DFT results

Crystal  System  Functional  KE(defect C)/KE(mode)  Mode kinetic energy fraction on Al at 1.86 Å from the defect's C  Mode kinetic energy fraction on Al at 1.92 Å from the defect's C  KE(defect Si)/KE(mode)  Inclination to the c axis of the motion of the carbon atom in the defect [degrees]
sapphire (Al2O3)  C–Si defect pair (CO–SiAl), charge -1, C1 symmetry, local vibrational mode: the 2nd highest of 2  DFT (r2SCAN)  0.75  0.06  0.03  0.03  76